Calculated properties

Calculations on a neutral Si vacancy (VSi) (site 7 of 7) in C3 Ge2 Si7 (space group Cm, #8) (periodic cell with 36 atoms) with LDA (remark: doubtful) yield a cell spin magnetic moment of 0.010 μ_B.
Calculations on a neutral Zn vacancy (site 4 of 4) in CdZn4S4Se (space group Imm2) (30-atom cell) with PBE (remark: doubtful: the moment doesn't fit the electron count, so bands are partly filled on this k-mesh) yield a cell spin magnetic moment of 0.633 μ_B and a maximum local spin moment of 0.113 μ_B.